Simulation summary

Compound  Space group  Case  measured  Theory  Result
ZrHf$_{3}$S$_{2}$Se$_{6}$  Pm, monoclinic  -  -  r²SCAN+D3(BJ)  formation energy -1.64 eV atom⁻¹
MgBaS$_{2}$O$_{8}$  R-3, rhombohedral  neutral barium vacancy, 48-site supercell  -  DFT-PBEsol  net magnetic moment of the simulation cell (spin only) 2 Bohr magnetons; largest local magnetic moment (spin contribution) 0.099 Bohr magnetons
La$_{2}$GeS$_{5}$(100)  Pbam, orthorhombic  t$_{film}$ = 7.7 Å  -  DFT-PBEsol  ionization energy 6.03 eV
AlInPSb(11-20)  R3m, rhombohedral  t$_{film}$ = 8.4 Å  -  DFT (LDA)  theoretical bandgap energy 0.95 eV
Y4Sc3  I4/mmm  (101) surface, 13.6 Å film  -  DFT (r2SCAN)  E$_{vac}$ − E$_{F}$ 3.13 eV
Ga$_{3}$InPAs$_{3}$  Pmm2, orthorhombic  beryllium substitutional on gallium (next to 3 As and 1 P), site fraction 1/12  -  SevenNet-0 (machine-learned potential)  substitution energy 0.23 eV
CdPd$_{2}$Ba  Pmmn, orthorhombic  -  -  DFT-PBEsol  density of states within about 0.4 eV of the Fermi energy 0.402 states/eV per atom
TiCrAgS$_{4}$  I2$_{1}$2$_{1}$2$_{1}$, orthorhombic  neutral silver vacancy, pure-element reservoirs, 28-atom supercell  -  PET-OMat-S (machine-learned potential)  E$_{form}$ 0.52 eV
Ag$_{2}$B$_{2}$SSe$_{3}$(100)  C2, monoclinic  t$_{film}$ = 4.5 Å  -  DFT-PBEsol  EA 4.46 eV
Pt$_{2}$Rh$_{2}$TiScMg$_{2}$  P-42m, tetragonal  -  -  DFT (r2SCAN)  density of states within about 0.4 eV of the Fermi energy 0.500 states/eV per atom
AlIn$_{6}$Sb$_{7}$  Imm2, orthorhombic  neutral native aluminum interstitial, 28-site supercell  -  DFT (r2SCAN)  largest host-atom relaxation distance 0.134 Å
Li2CoSnS4  Pc  -  band gap 2.42 eV (monoclinic)  hybrid DFT (HSE06)  theoretical widest band gap in the vicinity of the Fermi level 3.021 eV; theoretical highest occupied to lowest unoccupied eigenvalue gap 3.021 eV; largest local magnetic moment (spin contribution) 2.592 Bohr magnetons